Simulation summary

Formula	Method	Remark	Energy penalty for substitutional occupancy by P relative to its most stable state there [eV]	ΔE(P_Cu–V_Cu) vs. the lowest-energy P configuration there [eV]	ΔE of the P interstitial or interstitialcy vs. the most stable P configuration there [eV]
diffusion of P along the fcc Cu Σ5 (310)[001] symmetric tilt GB	r²SCAN	this method missed its lab check	0.00	0.38	0.10